DFT results

Q: What does PBEsol give for ScPd7Ga2 in I4/mmm?
A: The c$_{33}$ is 200.1 GPa, the c$_{44}$ is 57.58 GPa, the Hill-averaged Poisson ratio is 0.355, the longitudinal sound velocity v$_{l}$ (polycrystalline) is 4.811 km s⁻¹, the polycrystalline transverse sound velocity is 2.281 km s⁻¹ and the elastic Debye temperature θ$_{D}$ is 304.8 K.

Q: What does PBEsol give for HfTaSi in I4/mmm?
A: The c$_{33}$ is 360.0 GPa, the c$_{44}$ is 89.89 GPa and the Hill-averaged Poisson ratio is 0.329.

Q: What does PBEsol give for Cu$_{3}$SbTe$_{4}$ in I$\bar{4}$2m?
A: The c$_{33}$ is 73.29 GPa, the c$_{44}$ is 24.96 GPa, the Hill-averaged Poisson ratio is 0.355, the longitudinal sound velocity v$_{l}$ (polycrystalline) is 3.617 km s⁻¹, the polycrystalline transverse sound velocity is 1.715 km s⁻¹ and the elastic Debye temperature θ$_{D}$ is 191.1 K.

Task: estimate the PBEsol result for Ni$_{3}$GeSe$_{4}$ in I$\bar{4}$2m.
Answer: c$_{33}$ 106.2 GPa, c$_{44}$ 25.09 GPa, Hill-averaged Poisson ratio 0.399, longitudinal sound velocity v$_{l}$ (polycrystalline) 4.279 km s⁻¹, polycrystalline transverse sound velocity 1.757 km s⁻¹ and elastic Debye temperature θ$_{D}$ 220.4 K

Q: What does PBEsol give for titanium molybdenum carbide (Ti$_{4}$MoC$_{4}$) in I4/m?
A: The c$_{33}$ is 452.4 GPa, the c$_{44}$ is 124.5 GPa, the Hill-averaged Poisson ratio is 0.229, the longitudinal sound velocity v$_{l}$ (polycrystalline) is 8.855 km s⁻¹, the polycrystalline transverse sound velocity is 5.252 km s⁻¹ and the elastic Debye temperature θ$_{D}$ is 780.9 K.

Q: What does PBEsol give for Sc$_{3}$Ru$_{3}$BP$_{2}$ in P$\bar{6}$2m?
A: The c$_{33}$ is 250.7 GPa, the c$_{44}$ is 134.1 GPa, the Hill-averaged Poisson ratio is 0.244, the longitudinal sound velocity v$_{l}$ (polycrystalline) is 7.124 km s⁻¹, the polycrystalline transverse sound velocity is 4.143 km s⁻¹ and the elastic Debye temperature θ$_{D}$ is 571.0 K.

Task: estimate the r2SCAN result for Nb2MoSi2 in P4/mbm.
Answer: c$_{33}$ 308.7 GPa, c$_{44}$ 154.9 GPa, Hill-averaged Poisson ratio 0.249, longitudinal sound velocity v$_{l}$ (polycrystalline) 7.305 km s⁻¹, polycrystalline transverse sound velocity 4.225 km s⁻¹ and elastic Debye temperature θ$_{D}$ 562.2 K

Task: estimate the PBEsol result for intermetallic W$_{4}$Mo$_{3}$ in R3m.
Answer: c$_{33}$ 484.8 GPa, c$_{44}$ 157.4 GPa, Hill-averaged Poisson ratio 0.293, longitudinal sound velocity v$_{l}$ (polycrystalline) 5.661 km s⁻¹, polycrystalline transverse sound velocity 3.060 km s⁻¹ and elastic Debye temperature θ$_{D}$ 407.5 K

Q: What does PBEsol give for Ti6ZnTe2 in P-62m?
A: The c$_{33}$ is 169.6 GPa, the c$_{44}$ is 55.13 GPa, the Hill-averaged Poisson ratio is 0.316, the longitudinal sound velocity v$_{l}$ (polycrystalline) is 5.479 km s⁻¹, the polycrystalline transverse sound velocity is 2.843 km s⁻¹ and the elastic Debye temperature θ$_{D}$ is 365.4 K.

Task: estimate the PBEsol result for CaLa$_{2}$CBi in P4/mmm.
Answer: c$_{33}$ 113.5 GPa, c$_{44}$ 39.79 GPa and Hill-averaged Poisson ratio 0.231

Task: estimate the HSE06 result for Zr6FeAs2 in P-62m.
Answer: c$_{33}$ 224.8 GPa, c$_{44}$ 98.75 GPa, Hill-averaged Poisson ratio 0.239, longitudinal sound velocity v$_{l}$ (polycrystalline) 5.824 km s⁻¹, polycrystalline transverse sound velocity 3.409 km s⁻¹ and elastic Debye temperature θ$_{D}$ 420.4 K

Task: estimate the PBEsol result for cesium lead fluoride (Cs$_{2}$PbF$_{6}$) in P$\bar{3}$m1.
Answer: c$_{33}$ 28.35 GPa, c$_{44}$ 10.35 GPa, Hill-averaged Poisson ratio 0.299, longitudinal sound velocity v$_{l}$ (polycrystalline) 2.530 km s⁻¹, polycrystalline transverse sound velocity 1.355 km s⁻¹ and elastic Debye temperature θ$_{D}$ 166.7 K